First-principles data

crystal & space group & system & theory & remark & result \\
\hline
MnNiSn & P6_3/mmc, No. 194 & - & MACE-MPA-0 (machine-learned potential) & - & volume 15.4 Å³ per atom \\
MgCo4Ga3 & R-3m & (11-20) surface, 10.1 Å film & HISS & - & density of states within about 0.2 eV of the Fermi level 0.262 states/eV per atom \\
CaZnAs & C2/m, No. 12 & - & HISS & - & theoretical band gap 0.90 eV \\
Ni5O8 & C2/m, No. 12 & (100) surface, 9.0 Å film & vdW-DF2 & not the ground state & largest spin moment on one atom 1.398 μB \\